First-principles data

| compound | case | method | remark | result |
|---|---|---|---|---|
| amorphous mixed oxide of indium, gallium and zinc in the atomic proportions 2:1:1 | O atom (bonded to 1 In, 1 Ga and 1 Zn at 1.78 to 2.06 Å), melt-quench model no. 5, without defects | r2SCAN with semicore states | such values missed their lab check; a learned potential made the glass | ¹⁷O quadrupole coupling constant (C_Q) 5.55 MHz |
| Cu2O(100) with 5.6×10¹⁴ cm⁻² bridging OH (copper native oxide model) | reaction TiCl4 → TiCl3* + Cl* (with one of the surface's OH pulled off it and onto the Ti, so that the unit has no bond to the surface), 1.43 nm² of surface per supercell | HSE06-D3(BJ)//r2SCAN+rVV10 | r2SCAN+rVV10 missed its lab check on barriers | ΔETS (vs. separated reactants) -1.25 eV |
| 4H-SiC (P63mc) with a substitutional Al concentration of 1.3×10²¹/cm³ (2.78% of Si lattice sites) | ordered array of neutral impurities on hexagonal (h) sites, 4 nearest-neighbor C, pure host's r2SCAN lattice, local symmetry 3m, spin-orbit coupling neglected | HSE06 on r2SCAN geometries | this method missed its lab check; another form is close in energy, and other methods may prefer it | calculated host band gap change from the same number of free holes alone (jellium countercharge, no dopant atoms) -0.039 eV; hole optical effective mass (undoped host, same hole concentration, jellium background) 0.962 m0; unscreened ħω_p (undoped host, same hole concentration in jellium) 1.39 eV |
| Ru(0001) with 6.0×10¹⁴ Cl/cm² on its terrace | etch step *RuO3 + *Cl → RuO3Cl(g) (the Ru is an adatom, and takes Cl from the terrace), periodic surface cell, 1.01 nm² in area | rev-vdW-DF2//r2SCAN+rVV10 | not checked against measurements; a higher saddle may lie on the way; the product is barely a minimum; the saddle may be that of another motion | reverse activation energy from the adsorbed products 0.01 eV |